- ZrO2 (polar orthorhombic Pca2₁) doped with Ba on 3.12% of the cation sublattice and charge-balanced by vacancies on 1.56% of O sites, (111)-oriented film at +3% epitaxial strain, biaxial, one Zr31BaO63 special quasirandom structure, uniform switching in which polar layers become spacers and vice versa: r²SCAN+rVV10 mean anion displacement relative to the cations 0.454 angstrom, Z* of an anion averaged over its travel -1.95 e
- polar orthorhombic (Pca21) HfO2 with Ba on 3.12% of the cation sites and compensating vacancies on 1.56% of the O sites, (111) film at +2% biaxial strain, one quasi-random Hf31BaO63 cell, uniform polarization reversal with oxygen crossing the cation planes, through Pbcm: r²SCAN+rVV10 mean anion displacement relative to the cations 0.725 angstrom, Z* of an anion averaged over its travel -2.05 e
- polar orthorhombic (Pca21) ZrO2 with Ce on 6.25% of the cation sites, (111) film at -2% biaxial strain, one quasi-random Zr30Ce2O64 cell, uniform polarization reversal through the tetragonal structure: r²SCAN+rVV10 mean anion displacement relative to the cations 0.586 angstrom, Z* of an anion averaged over its travel -1.97 e
- Hf0.5Zr0.5O2 (polar orthorhombic Pca2₁) doped with Y on 6.25% of the cation sublattice and charge-balanced by vacancies on 1.56% of O sites, (001)-oriented film at -3% epitaxial strain, biaxial, one Hf15Zr15Y2O63 special quasirandom structure, uniform switching in which polar layers become spacers and vice versa: r²SCAN+rVV10 mean anion displacement relative to the cations 0.576 angstrom, Z* of an anion averaged over its travel -2.07 e
- polar orthorhombic (Pca21) Hf0.5Zr0.5O2 with Ce on 6.25% of the cation sites, (001) film at +2% biaxial strain, one quasi-random Hf15Zr15Ce2O64 cell, uniform polarization reversal through the tetragonal structure: r²SCAN+rVV10 (remark: the tetragonal structure is no minimum here, so the path may pass by others) mean anion displacement relative to the cations 0.514 angstrom, Z* of an anion averaged over its travel -1.86 e
- Hf0.5Zr0.5O2 (polar orthorhombic Pca2₁) doped with La on 6.25% of the cation sublattice and charge-balanced by vacancies on 1.56% of O sites, (001)-oriented film at +1% epitaxial strain, biaxial, one Hf15Zr15La2O63 special quasirandom structure, uniform switching in which polar layers become spacers and vice versa: r²SCAN+rVV10 mean anion displacement relative to the cations 0.454 angstrom, Z* of an anion averaged over its travel -1.92 e
- polar Pca2₁ phase of HfO2 with 18.8 cat.% Ce, stress-free cell, one SQS of composition Hf26Ce6O64, uniform +P to -P reversal, polar ↔ spacer layers: r²SCAN+rVV10 mean anion displacement relative to the cations 0.516 angstrom, Z* of an anion averaged over its travel -1.92 e
- Hf0.5Zr0.5O2 (polar orthorhombic Pca2₁) doped with Ga on 6.25% of the cation sublattice and charge-balanced by vacancies on 1.56% of O sites, (111)-oriented film at +2% epitaxial strain, biaxial, one Hf15Zr15Ga2O63 special quasirandom structure, uniform switching in which polar layers become spacers and vice versa: r²SCAN+rVV10 mean anion displacement relative to the cations 0.402 angstrom, Z* of an anion averaged over its travel -1.96 e
- polar Pca2₁ phase of Hf0.5Zr0.5O2 with 6.25 cat.% Ti, biaxially strained (-1%) (111) film, single Hf15Zr15Ti2O64 SQS, coherent polarization reversal through the tetragonal structure: r²SCAN+rVV10 mean anion displacement relative to the cations 0.584 angstrom, Z* of an anion averaged over its travel -1.97 e
- orthorhombic Pca2_1 ZrO2 with Y and Ce on 6.25% and 3.12% of the cation sites and compensating V_O on 1.56% of the O sites, stress-free cell, one SQS of composition Zr29Y2CeO63, uniform +P to -P reversal, polar ↔ spacer layers: r²SCAN+rVV10 mean anion displacement relative to the cations 0.501 angstrom, Z* of an anion averaged over its travel -1.96 e
- germanium-doped wurtzite GaN (12.5% of the cation sites) with 4.17% compensating cation vacancies, fully relaxed, one Ga40Ge6N48 SQS, uniform switching through the layered hexagonal (P6_3/mmc) structure: r²SCAN+rVV10 mean anion displacement relative to the cations 1.270 angstrom, Z* of an anion averaged over its travel -2.98 e
- HfO2 (polar orthorhombic Pca2₁) doped with Sm on 6.25% of the cation sublattice and charge-balanced by vacancies on 1.56% of O sites, stress-free cell, one SQS of composition Hf30Sm2O63, uniform +P to -P reversal, polar ↔ spacer layers: r²SCAN+rVV10 mean anion displacement relative to the cations 0.533 angstrom, Z* of an anion averaged over its travel -1.94 e
- Y,Ta-codoped polar orthorhombic ZrO2 (Pca2₁) with 6.25% Y and 6.25% Ta on the cation sites, biaxially strained (0%) (001) film, single Zr28Y2Ta2O64 SQS, coherent polarization reversal through the tetragonal structure: r²SCAN+rVV10 mean anion displacement relative to the cations 0.568 angstrom, Z* of an anion averaged over its travel -1.97 e
- polar Pca2₁ phase of HfO2 with 12.5 cat.% Sn, σ = 0, Hf28Sn4O64 SQS (one configuration), homogeneous P reversal through P4_2/nmc: r²SCAN+rVV10 (remark: the tetragonal structure is no minimum here, so the path may pass by others) mean anion displacement relative to the cations 0.549 angstrom, Z* of an anion averaged over its travel -1.92 e
- ZrO2 (polar orthorhombic Pca2₁) doped with Yb on 6.25% of the cation sublattice and charge-balanced by vacancies on 1.56% of O sites, zero external stress, single Zr30Yb2O63 SQS cell, concerted ferroelectric switching by O migration across the cation layers via Pbcm: r²SCAN+rVV10 mean anion displacement relative to the cations 0.717 angstrom, Z* of an anion averaged over its travel -2.01 e
- polar Pca2₁ phase of Hf0.25Zr0.75O2 with 6.25 cat.% Ge, stress-free cell, one SQS of composition Zr23Hf7Ge2O64, uniform +P to -P reversal, polar ↔ spacer layers: r²SCAN+rVV10 mean anion displacement relative to the cations 0.472 angstrom, Z* of an anion averaged over its travel -1.94 e
- wurtzite GaN doped with 25% Er on the cation sites, fully relaxed, one Ga36Er12N48 SQS, uniform switching through the layered hexagonal (P6_3/mmc) structure: r²SCAN+rVV10 mean anion displacement relative to the cations 1.205 angstrom, Z* of an anion averaged over its travel -3.00 e
- ferroelectric orthorhombic phase of ZrO2 with 6.25% Ge on cation sites, the dopants filling neighbouring cation layers perpendicular to [010] one after another, Pbcm-mediated uniform switching, O displaced through the metal planes, Zr30Ge2O64 supercell, no external stress: r²SCAN+rVV10 mean anion displacement relative to the cations 0.788 angstrom, Z* of an anion averaged over its travel -2.04 e
- polar orthorhombic (Pca21) HfO2 with La on 6.25% of the cation sites and W on 3.12% of the cation sites, stress-free, one quasi-random Hf29La2WO64 cell, uniform polarization reversal with oxygen crossing the cation planes, through Pbcm: r²SCAN+rVV10 mean anion displacement relative to the cations 0.706 angstrom, Z* of an anion averaged over its travel -2.04 e
- Sc,Nb-codoped polar orthorhombic HfO2 (Pca2₁) with 12.5% Sc and 12.5% Nb on the cation sites, stress-free cell, one SQS of composition Hf24Sc4Nb4O64, uniform +P to -P reversal, polar ↔ spacer layers: r²SCAN+rVV10 mean anion displacement relative to the cations 0.573 angstrom, Z* of an anion averaged over its travel -1.96 e
- wurtzite Al0.75Sc0.25N doped with 8.33% La on the cation sites, ε = -3% (biaxial), (0001) film, Al32Sc12La4N48 SQS supercell, collective wurtzite-to-wurtzite inversion via the layered-hexagonal geometry: r²SCAN+rVV10 mean anion displacement relative to the cations 1.271 angstrom, Z* of an anion averaged over its travel -2.89 e
- HfO2 (polar orthorhombic Pca2₁) doped with Ca on 3.12% of the cation sublattice and charge-balanced by vacancies on 1.56% of O sites, (111)-oriented film at -3% epitaxial strain, biaxial, one Hf31CaO63 special quasirandom structure, uniform switching in which polar layers become spacers and vice versa: r²SCAN+rVV10 mean anion displacement relative to the cations 0.568 angstrom, Z* of an anion averaged over its travel -1.96 e
- ZrO2 (polar orthorhombic Pca2₁) doped with Ca on 3.12% of the cation sublattice and charge-balanced by vacancies on 1.56% of O sites, (001)-oriented film at -2% epitaxial strain, biaxial, one Zr31CaO63 special quasirandom structure, uniform switching in which polar layers become spacers and vice versa: r²SCAN+rVV10 mean anion displacement relative to the cations 0.565 angstrom, Z* of an anion averaged over its travel -2.05 e
- Hf0.5Zr0.5O2 (polar orthorhombic Pca2₁) doped with Cr on 6.25% of the cation sublattice and charge-balanced by vacancies on 1.56% of O sites, zero external stress, single Hf15Zr15Cr2O63 SQS cell, concerted ferroelectric switching by O migration across the cation layers via Pbcm: r²SCAN+rVV10 mean anion displacement relative to the cations 0.761 angstrom, Z* of an anion averaged over its travel -2.04 e